Calculated properties

Calculations on the aqueous [CrF(OH)(H2O)4]⁺ ion (octahedral, quartet) with B3LYP-D4/C-PCM with no outer waters yield a bond length from Cr to F of 1.852 Å, a bond length from Cr to hydroxide of 1.871 Å, a shortest bond length from Cr to water of 2.046 Å and a longest bond length from Cr to water of 2.093 Å.
Calculations on [CrF(H2O)5]²⁺(aq) (octahedral, quartet) with B3LYP-D4/C-PCM with no outer waters yield a bond length from Cr to F of 1.823 Å, a shortest bond length from Cr to water of 2.005 Å and a longest bond length from Cr to water of 2.040 Å.